First-principles data

τ-B$_6$Ni$_{21}$Ta$_2$ / DFT (r2SCAN) / absorption cross section per unit volume of a small sphere in water from 400 to 700 nm: 14 μm²/μm³ / absorption cross section per unit volume of a small sphere in water from 700 to 1350 nm: 5.0 μm²/μm³
AuMg$_8$Sn$_2$ (Immm, orthorhombic) / DFT (r2SCAN) / absorption cross section per unit volume of a small sphere in water from 400 to 700 nm: 7.6 μm²/μm³ / absorption cross section per unit volume of a small sphere in water from 700 to 1350 nm: 2.8 μm²/μm³
In$_3$Pt$_4$SiY$_2$ (P$\bar{4}$m2, tetragonal) / DFT (r2SCAN) / absorption cross section per unit volume of a small sphere in water from 400 to 700 nm: 20 μm²/μm³ / absorption cross section per unit volume of a small sphere in water from 700 to 1350 nm: 5.6 μm²/μm³
Ni$_3$TiZn$_2$ (P4/mmm, tetragonal) / DFT (r2SCAN) / absorption cross section per unit volume of a small sphere in water from 400 to 700 nm: 17 μm²/μm³ / absorption cross section per unit volume of a small sphere in water from 700 to 1350 nm: 4.8 μm²/μm³
Ir$_2$PtRh (P4mm, tetragonal) / DFT (r2SCAN) / absorption cross section per unit volume of a small sphere in water from 400 to 700 nm: 7.2 μm²/μm³ / absorption cross section per unit volume of a small sphere in water from 700 to 1350 nm: 1.5 μm²/μm³
BNiRu$_2$Sc (P4/mmm, tetragonal) / DFT (r2SCAN) / absorption cross section per unit volume of a small sphere in water from 400 to 700 nm: 11 μm²/μm³ / absorption cross section per unit volume of a small sphere in water from 700 to 1350 nm: 4.5 μm²/μm³
Al$_7$Ga$_6$ (C2/m, monoclinic) / DFT (r2SCAN) / absorption cross section per unit volume of a small sphere in water from 400 to 700 nm: 2.7 μm²/μm³ / absorption cross section per unit volume of a small sphere in water from 700 to 1350 nm: 0.78 μm²/μm³
AlNi$_2$Y$_2$ (Immm, orthorhombic) / DFT (r2SCAN) / absorption cross section per unit volume of a small sphere in water from 400 to 700 nm: 20 μm²/μm³ / absorption cross section per unit volume of a small sphere in water from 700 to 1350 nm: 5.6 μm²/μm³
RhPt3Al2 (Pmc21) / DFT (r2SCAN) / absorption cross section per unit volume of a small sphere in water from 400 to 700 nm: 16 μm²/μm³ / absorption cross section per unit volume of a small sphere in water from 700 to 1350 nm: 4.1 μm²/μm³
GaGeLaRh$_2$ (I4mm, tetragonal) / DFT (r2SCAN) / absorption cross section per unit volume of a small sphere in water from 400 to 700 nm: 19 μm²/μm³ / absorption cross section per unit volume of a small sphere in water from 700 to 1350 nm: 6.9 μm²/μm³
Ba$_2$CuGe$_4$Pd$_3$ (P$\bar{4}$m2, tetragonal) / DFT (r2SCAN) / absorption cross section per unit volume of a small sphere in water from 400 to 700 nm: 31 μm²/μm³ / absorption cross section per unit volume of a small sphere in water from 700 to 1350 nm: 5.3 μm²/μm³
AgAu$_2$Cu$_2$Zn$_2$ (C2/m, monoclinic) / DFT (r2SCAN) / absorption cross section per unit volume of a small sphere in water from 400 to 700 nm: 25 μm²/μm³ / absorption cross section per unit volume of a small sphere in water from 700 to 1350 nm: 1.2 μm²/μm³
In3Ga (Cmcm) / DFT (r2SCAN) / absorption cross section per unit volume of a small sphere in water from 400 to 700 nm: 3.2 μm²/μm³ / absorption cross section per unit volume of a small sphere in water from 700 to 1350 nm: 0.90 μm²/μm³
Au$_2$Mg$_2$Pd (C2/m, monoclinic) / DFT (r2SCAN) / absorption cross section per unit volume of a small sphere in water from 400 to 700 nm: 29 μm²/μm³ / absorption cross section per unit volume of a small sphere in water from 700 to 1350 nm: 2.8 μm²/μm³
Al$_{11}$PdSr (C2/m, monoclinic) / DFT (r2SCAN) / absorption cross section per unit volume of a small sphere in water from 400 to 700 nm: 7.0 μm²/μm³ / absorption cross section per unit volume of a small sphere in water from 700 to 1350 nm: 1.9 μm²/μm³
AlCoFeGe (F$\bar{4}$3m, cubic) / DFT (r2SCAN) / absorption cross section per unit volume of a small sphere in water from 400 to 700 nm: 18 μm²/μm³ / absorption cross section per unit volume of a small sphere in water from 700 to 1350 nm: 4.6 μm²/μm³
Ga$_3$La$_2$Pt$_4$Sc (P$\bar{4}$m2, tetragonal) / DFT (r2SCAN) / absorption cross section per unit volume of a small sphere in water from 400 to 700 nm: 20 μm²/μm³ / absorption cross section per unit volume of a small sphere in water from 700 to 1350 nm: 6.4 μm²/μm³
Mo4Mn3 (P6/mmm) / DFT (r2SCAN) / absorption cross section per unit volume of a small sphere in water from 400 to 700 nm: 9.8 μm²/μm³ / absorption cross section per unit volume of a small sphere in water from 700 to 1350 nm: 2.9 μm²/μm³
MgMoSc$_2$ (Pmmm, orthorhombic) / DFT (r2SCAN) / absorption cross section per unit volume of a small sphere in water from 400 to 700 nm: 17 μm²/μm³ / absorption cross section per unit volume of a small sphere in water from 700 to 1350 nm: 7.0 μm²/μm³
S$_7$Tb$_5$ (C2/m, monoclinic) / DFT (r2SCAN) / absorption cross section per unit volume of a small sphere in water from 400 to 700 nm: 2.4 μm²/μm³ / absorption cross section per unit volume of a small sphere in water from 700 to 1350 nm: 11 μm²/μm³
Ge$_2$Mn$_3$V$_2$ (R3m, rhombohedral) / DFT (r2SCAN) / absorption cross section per unit volume of a small sphere in water from 400 to 700 nm: 12 μm²/μm³ / absorption cross section per unit volume of a small sphere in water from 700 to 1350 nm: 4.9 μm²/μm³
CaIr$_2$Zn$_3$ (Cmcm, orthorhombic) / DFT (r2SCAN) / absorption cross section per unit volume of a small sphere in water from 400 to 700 nm: 25 μm²/μm³ / absorption cross section per unit volume of a small sphere in water from 700 to 1350 nm: 7.1 μm²/μm³
SrTe$_8$Y$_6$ (Fm$\bar{3}$m, cubic) / r2SCAN+rVV10 / absorption cross section per unit volume of a small sphere in water from 400 to 700 nm: 7.9 μm²/μm³ / absorption cross section per unit volume of a small sphere in water from 700 to 1350 nm: 23 μm²/μm³
BaGa$_2$Ge$_2$Sr$_2$ (Immm, orthorhombic) / DFT (r2SCAN) / absorption cross section per unit volume of a small sphere in water from 400 to 700 nm: 12 μm²/μm³ / absorption cross section per unit volume of a small sphere in water from 700 to 1350 nm: 4.2 μm²/μm³